Simulation summary

## VWMoRu(110) surface (space group No. 216), 6.5 Å thick film
PBEsol results
calculated band gap Eg: 0.00 eV

## PtAuCuIn (space group I-4m2), (100) surface, 8.0 Å film
r2SCAN results
mean nearest-neighbor separation: 2.694 Å
distance between the top and bottom atomic planes of the slab: 6.916 Å
shortest nearest-neighbor distance: 2.657 Å

## ilmenite-type CaSnO3, point defect Gd(Ca), x_Gd = 12.5%
PBEsol results
remark: doubtful
total magnetization of the cell: 6.963 μ_B
largest atomic spin magnetic moment: 6.806 μ_B

## Sr3Au4Cu2 (space group No. 12), point defect Zn(Cu), 1 of 6 replaced
PBEsol results
N(E) within ~0.4 eV of EF: 0.405 states/eV per atom

## AlB3P2As2 (space group P3m1), (11-20) surface, 5.1 Å film
HSE06 results
remark: doubtful: it includes the strain energy of another functional's geometry
surface formation energy: 0.86 J m-2

## Ca3Pd(010) surface (space group No. 62), 9.6 Å thick film
r2SCAN results
N(E) within ~0.2 eV of EF: 0.659 states/eV per atom

## TiSTe (space group P2/m), Se substituting for Te, 1 in 8
rVV10 results
N(E) within ~0.4 eV of EF: 0.453 states/eV per atom

## CsMg4SbBi2 (space group P4/mmm), neutral Bi interstitial, 32-atom cell
r2SCAN results
remark: doubtful
total magnetization of the cell: 0.001 μ_B
largest atomic spin magnetic moment: 0.000 μ_B

## CsAgTeS3 (space group No. 14), point defect Se(S) (site 3 of 3), 1 of 12 replaced
r2SCAN results
cell parameter a: 7.991 Å
b-axis lattice constant: 10.96 Å
length of lattice vector c: 8.764 Å
⟨d⟩ from the doped site to its 3 NNs: 2.671 Å
change in cell volume per atom: 1.187 %

## SrRh2Sn2 (space group No. 129), point defect Vac(Rh)^× (5-fold site), 30 atoms per supercell, pure elements as reference
PET-OMat-S (machine-learned potential) results
defect formation energy: 1.14 eV

## Li2HfF6 (space group P-31m), neutral H interstitial, 27-atom cell
r2SCAN results
total magnetization of the cell: 1 μ_B

## LiMnIrO6 (space group P312), (11-20) surface, 10.0 Å film
r2SCAN+rVV10 results
remark: doubtful: it includes the strain energy of another functional's geometry
surface formation energy: 0.58 J m-2

## ZrCo4Au (space group No. 216), point defect Pt(Co), 1 of 16 replaced
PBEsol+DMFT results
largest lasting magnetic moment of any d shell in the paramagnetic regime: 0.728 μ_B
maximum equal-time d-shell moment: 1.574 μ_B

## Sr4Te3(10-11) surface (space group No. 166), 11.9 Å thick film
HSE06 results
remark: doubtful
workfunction: 3.05 eV

## MgLaPt4Al2 (space group No. 166), point defect Pt(i)^×, 32 atoms per supercell, pure elements as reference
PET-OMAD-S (machine-learned potential) results
defect formation energy: 0.58 eV

## CrIr3 (space group No. 221), point defect Si(Cr), 1 of 8 replaced
r2SCAN results
energy of substitution: 0.35 eV

## Sr2SiO4(010) surface (space group No. 70), 10.2 Å thick film
vdW-DF-cx results
CBM depth below vacuum: 1.92 eV

## InS (space group No. 166), ultrathin sheet, 3-layer-thick film
rVV10 results
cleavage energy Ecl: 0.33 J m-2

## hexagonal WO3 (space group P6/mmm), Mn substituting for W, 16.7% Mn
r2SCAN results
remark: doubtful
total magnetization of the cell: 1 μ_B

## Rb2Li2PbO4 (space group No. 12)
EV93 results
mean electronic dielectric constant ε∞: 3.776
static refractive index n(0) averaged over directions: 1.943

## Ti2RuAl3 (space group No. 194), point defect Vac(Ti)^×, 36 atoms per supercell, pure elements as reference
PBEsol results
defect formation energy: 2.77 eV

## W2Ni3IrCo2 (space group No. 6)
HSE06 results
calculated band gap Eg: 0.00 eV

## Fe2PVO7, (010) film, about 8 Å thick ({11-20} on the underlying hexagonal axes), with S for the outermost O
PBEsol results
mean nearest-neighbor separation: 1.717 Å
distance between the outermost atomic planes: 8.159 Å
distance from a substituent to the closest unsubstituted atom of the slab: 2.184 Å

## chalcopyrite ZnGeAs2 (space group I-42d), Ni substituting for Ge, 1 in 8
PBEsol results
remark: doubtful
energy of substitution: 0.97 eV

## CaAgGa4(110) surface (space group No. 12), 5.1 Å thick film
LDA results
workfunction: 3.86 eV

## AgAl4 (space group No. 139), point defect Pd(Ag), 1 of 5 replaced
vdW-DF2 results
energy of substitution: -1.40 eV

## ZrMoHfTaC2N2 (space group No. 12)
optPBE-vdW results
N(E) within ~0.4 eV of EF: 0.339 states/eV per atom

## Tl5F3Br2 (space group No. 12), point defect Cl(F) (4-fold site), 1 of 9 replaced
LDA results
remark: doubtful: it includes the strain energy of another functional's geometry
energy of substitution: 1.34 eV

## CsTlTeSe2(010) surface (space group No. 12), 5.4 Å thick film
HSE06 results
calculated band gap Eg: 2.03 eV

## InAl5N3P3 (space group No. 156), point defect Vac(P)^× (next to 1 Al and 3 In), periodic cell with 48 atoms
HSE06 results
N(E) within ~0.4 eV of EF: 0.070 states/eV per atom

## L12 TaCo3
PBEsol+DMFT results
largest lasting magnetic moment of any d shell in the paramagnetic regime: 0.216 μ_B
maximum equal-time d-shell moment: 1.440 μ_B

## V2P (space group No. 62), point defect Nb(V) (13-fold site), x_Nb = 12.5%
rSCAN results
N(E) within ~0.4 eV of EF: 0.734 states/eV per atom